Simulation summary

Cs4CmO5 in I4 by DFT-r2SCAN → formation energy -1.74 eV/atom
CoMgSc in I4mm by DFT-r2SCAN → mean Bader charge (Sc) 1.27 e, mean Bader charge (Mg) 1.14 e, mean Bader charge (Co) -2.41 e
Ti$_{5}$GaS$_{8}$ in Cm by DFT-r2SCAN → mean Bader charge (Ga) 0.69 e, mean Bader charge (Ti) 1.70 e, mean Bader charge (S) -1.15 e
BeKCsBr$_{4}$ in P2$_{1}$/m by DFT-HSE06 → theoretical least direct gap 5.94 eV, theoretical band gap with spin-orbit coupling 5.86 eV
NiPtSe4 in P2/m by r²SCAN+rVV10 → hydrostatic bulk modulus 40.8 GPa
GaIr$_{6}$Ti$_{5}$ in Immm by DFT-r2SCAN → electrons per atom (filled shells, Ti 3d) 2.8, band centre from the Fermi level (filled shells, Ti 3d) -2.71 eV, electrons per atom (filled shells, Ir 5d) 8.0, band centre from the Fermi level (filled shells, Ir 5d) -3.41 eV, electrons per atom (filled shells, Ga 4s) 1.2, band centre from the Fermi level (filled shells, Ga 4s) -7.90 eV
Ga$_{2}$Zn$_{8}$Ag in C2/m by DFT-r2SCAN → states at the Fermi level per eV per atom of its element (Ag 4d) 0.041, states at the Fermi level per eV per atom of its element (Zn 3d) 0.007, states at the Fermi level per eV per atom of its element (Ga 4s) 0.066, states at the Fermi level per eV per atom of its element (Ga 4p) 0.35
In$_{2}$LaCa in I4/mmm by DFT-r2SCAN → states at the Fermi level 0.38 per eV per atom
BaPuB$_{2}$O$_{6}$ in R$\bar{3}$ by r²SCAN+U → volume 14.3 Å³/atom
CoFe2(PO4)3 in R-3c by r²SCAN+U → hole mass (in the ab plane) 3.4 m_e, hole mass (along c) 7.4 m_e
monoclinic NaO6Pr2Ru in P21/c by DFT-HSE06 (remark: 4f levels left out) → theoretical band gap 2.77 eV
Bi$_{2}$GdLi$_{2}$Na in P$\bar{3}$m1 by DFT-r2SCAN → electron effective mass 0.53 m_e
ZnNbMg$_{14}$ in P$\bar{6}$m2 by DFT-r2SCAN → log moment slope with log volume 4.98, hydrostatic bulk modulus 43.1 GPa
Cs$_{6}$H$_{3}$ClF$_{2}$ in C2/m by DFT-HSE06 → theoretical least direct gap 4.34 eV, theoretical band gap with spin-orbit coupling 4.22 eV
Ni$_{14}$FeMo in P4/mmm by DFT-r2SCAN → formation energy 0.00 eV/atom
barium metasilicate (BaSiO$_{3}$) in C2/c by r²SCAN shifted to the HSE06 gap → refractive index at 589 nm (along b) 1.64, refractive index at 589 nm (along a) 1.64, refractive index at 589 nm (perpendicular to the ab plane) 1.66 [lab value: BaSiO3 (P212121): refractive index 1.67]
IrFe$_{5}$ in P4/mmm by DFT-r2SCAN → colour CIELAB (L*) 77, colour CIELAB (a*) 1, colour CIELAB (b*) 1, colour CIELAB (C*) 1
Mg$_{2}$B in R3m by DFT-r2SCAN → absorption of a small sphere in water (400 to 700 nm) 10 μm²/μm³, absorption of a small sphere in water (700 to 1350 nm) 2.5 μm²/μm³
CuPtZrHf in Amm2 by DFT-r2SCAN → magnetisation 0.046 T, spin polarisation at Fermi level 15 %
CaEu2AsCl3 in P4/mmm by r²SCAN+rVV10 → quadrupole coupling size (Eu) 441 MHz, highest NQR line (Eu) 132 MHz, field gradient Vzz (As) 3.35 ×10²¹ V/m², field gradient's asymmetry (As) 0.00, quadrupole coupling size (As) 25.2 MHz, highest NQR line (As) 12.6 MHz
NaScVCl6 in P-31c by r²SCAN+U → Curie temperature 0.96 K, mean field temperature 1.3 K, Curie Weiss temperature 1.3 K, magnon bandwidth 0.32 meV, spin wave stiffness 1.4 meV Å², exchange stiffness 0.01 pJ/m
cubic IrO6Sr2Zr in Fm-3m by DFT-HSE06 → theoretical band gap 0.00 eV
Ir$_{3}$MnRb$_{2}$O$_{12}$ in R$\bar{3}$m by DFT-r2SCAN → site moments (Mn) -2.32 μB, site moments (Ir) 0.60 μB
MnMgAc$_{2}$S$_{6}$ in P2$_{1}$/c by DFT-r2SCAN → other spins edge below the valence band top 0.07 eV, other spins edge above the conduction band bottom 1.03 eV
Ir$_{2}$La$_{5}$O$_{12}$ in C2/m by DFT-HSE06 → theoretical band gap 0.80 eV
Ag$_{2}$IrMg$_{2}$ in I4/mmm by DFT-r2SCAN → resistivity times mean free path along worst axis 13.0 ×10⁻¹⁶ Ω m²
Ba2Co(BO3)2 in C2/m by DFT-HSE06 → theoretical least direct gap 4.71 eV
VO(PO4) in P4/nmm by r²SCAN+rVV10 → distance to the next valence band 0.83 eV
ZnTiMg$_{14}$ in P$\bar{6}$m2 by DFT-r2SCAN → states at the Fermi level 0.44 per eV per atom
AgLa$_{3}$GeTe$_{7}$ in P6$_{3}$ by r²SCAN+rVV10 → volume 31.7 Å³/atom
Ag$_{2}$BaTe$_{2}$ in P$\bar{1}$ by r²SCAN+rVV10 → volume 30.5 Å³/atom
C$_{6}$H$_{8}$N$_{3}$O$_{9}$PPb in P$\bar{1}$ by r²SCAN+rVV10 → formation energy -0.60 eV/atom